| crystal | system | theory | remark | result |
|---|---|---|---|---|
| amorphous InGaZnO4 of low density (5.24 g/cm³) | O atom (of a hydroxyl; neighbours Ga at 1.84 Å (which has 4 O), Zn at 2.00 Å (4 O); H at 0.982 Å; 0.98 Å from the defect) at interstitial H (charge +1; as a hydroxyl; nearest metals Ga at 2.3 Å, Zn at 2.6 Å, Zn at 2.8 Å, Ga at 3.3 Å and In at 3.5 Å), 1 eV broadening, energy scale calibrated to ZnO's measured peak | LAK with a full core hole on r2SCAN geometries | not checked against measurements; a learned potential made the glass | absorption cross-section at the only O K-edge peak 1.35 Mb |
| α-cristobalite SiO$_2$(101) with 4.9 × 10¹⁴ NH$_2$ groups per cm² | reaction N-H* + Hf(NEtMe)4 → N-Hf(NEtMe)3* + HNEtMe (first ligand exchange), lateral cell area of 1.63 nm² | r2SCAN+rVV10 | the surface is metastable, as it has a lower form | ZPE correction to the activation barrier, relative to the adsorbed state -0.09 eV; ZPE correction to the transition state energy, referenced to the separated reactants -0.08 eV; ZPE(adsorbed state before reaction) − ZPE(separated reactants) 0.01 eV; ZPE(separated products) − ZPE(separated reactants) 0.02 eV |